Calculated properties

[PBEsol ΔSCF on r²SCAN+rVV10 geometries] clean GaN(10-10) surface, C atom (in C2H5; bonded to 2 H and C, and to Ga of the surface; one of 2 alike) of reacted AlEt3 (split into C2H5Al (on Ga and N) and 2 × C2H5 (on Ga)), coverage 1.01 per nm² (remark: not checked against measurements; other products may be lower): C 1s CLS (ref. C bonded to 2 H, C and Al in AlEt3 gas) = -0.73 eV
[r²SCAN ΔSCF on r²SCAN+rVV10 geometries] clean AlN(10-10) surface, C atom (bonded to H and 2 C; C-C 1.39 to 1.40 Å) of adsorbed HfCp(NMe2)3 (with a ligand detached from its metal), coverage 0.59 per nm² (remark: not checked against measurements; partly dissociated, with a bond stretched by over 18%; at best metastable, as a reacted form is lower): C 1s core-level shift with respect to C bound to H, 2 C and Hf in gas-phase CpHf(NMe2)3 = -0.72 eV, initial-state part of the C 1s shift (relative to C bonded to H, 2 C and Hf in gaseous HfCp(NMe2)3) = 0.29 eV, screening (final-state) part of the C 1s binding-energy shift vs. C bonded to H, 2 C and Hf in gas-phase cyclopentadienyltris(dimethylamido)hafnium = -1.01 eV